DFT results

* HfO2 (Pca21), C on O's site next to La on Hf's site, charge 0, spin 1/2, on the O site with 4 Hf at a mean 2.18 Å, about C1 symmetry, nucleus: Hf with 6 O at 1.99 to 2.30 Å and 1 C at 2.17 Å, 2.17 Å from the atom with the most spin: DFT-HSE06 (remark: the electron may be partly the host's own; the isotropic part lacks core polarization) principal ¹⁷⁷Hf hyperfine value (smallest in size) 2.62 MHz, principal ¹⁷⁷Hf hyperfine value (middle in size) 3.91 MHz, principal ¹⁷⁷Hf hyperfine value (largest in size) 10.6 MHz